cubic Si4GeC3 (space group P-43m, #215), biaxially strained by +0.8% in the (001) plane | PET-MAD-S 1.6 (machine-learned potential) (remark: without LO-TO splitting) | top zone-centre optical mode: 699 cm⁻¹
monoclinic MgCd2ZnSO3 (space group Pm, #6), under uniaxial strain of +0.8% in the [010] direction | GGA-PBEsol (remark: without LO-TO splitting) | top zone-centre optical mode: 517 cm⁻¹
hexagonal Ta4Cr3 (space group P6/mmm, #191) | HISS+SOC (remark: without LO-TO splitting) | top zone-centre optical mode: 325 cm⁻¹
tetragonal GeS2 (germanium disulfide) (space group I-42d, #122), biaxially strained by +3% in the (001) plane | PET-OMat-S (machine-learned potential) (remark: without LO-TO splitting) | top zone-centre optical mode: 383 cm⁻¹
triclinic LuAsSSe3 (space group P1, #1) | GGA-PBEsol (remark: without LO-TO splitting) | top zone-centre optical mode: 347 cm⁻¹
NaSnGaF6 (space group P3) | r2SCAN+rVV10 (remark: without LO-TO splitting) | top zone-centre optical mode: 532 cm⁻¹
trigonal Al2Tl2TeSe3 (space group P3m1, #156) | HSEsol (remark: without LO-TO splitting) | top zone-centre optical mode: 361 cm⁻¹
monoclinic In5GaAs2Sb4 (space group C2, #5) | GGA-PBEsol (remark: without LO-TO splitting) | top zone-centre optical mode: 214 cm⁻¹